DFT results

WSe2 (tungsten diselenide), recoil event initiated on the tungsten sublattice, 2H polytype, 6 Se bonds, 150-atom cell, 0 K, lattice relaxed with r2SCAN+rVV10, recoil direction [-1 0.52 0.48 0.11], 36° from a bond, straight path passing 0.9 Å from the W atom 3.2 Å ahead, single trajectory, initial kinetic energy 51.4 eV
functional: r2SCAN molecular dynamics
number of surviving Se vacancies: 1
number of surviving W vacancies: 0.00
number of surviving interstitials, off-site atoms and antisites: 1
number of same-species replacements: 1
distance between the initial and final positions of the primary knock-on atom (PKA): 0.4 Å